Simulation summary

- zinc-blende aluminum monophosphide, -0.8% biaxial strain in the (001) plane: GGA-PBE density 2.319 g/cm3, mean NN distance 2.380 Å, shortest Al–X distance (X in the first shell) 2.380 Å, longest Al–X distance (X = first-shell neighbor) 2.380 Å, lattice strain Δd/d0 of the (001) planes 0.775 % [experimental value: unstrained AlP (cubic, F-43m): density 2.4 g/cm³ (300 K)]
- ScIn3Ga2P6 (scandium indium gallium phosphide) [Cm, #8]: GGA-PBEsol density 4.195 g/cm3, mean NN distance 2.433 Å, lattice parameter a 14.98 Å, lattice constant b 4.034 Å, c-axis lattice parameter 9.775 Å, ∠(a, c) of the conventional cell 106.8 degrees
- SiTa [I-4m2, #119]: GGA-PBE density 10.25 g/cm3, mean NN distance 2.542 Å, lattice parameter a 4.880 Å, c-axis lattice parameter 2.843 Å, mean bond length between the Ta site and its 6 nearest neighbours 2.642 Å
- Ag2InGaTe4 [Aem2]: LDA density 6.173 g/cm3, mean NN distance 2.657 Å, lattice parameter a 8.835 Å, lattice constant b 8.866 Å, c-axis lattice parameter 12.51 Å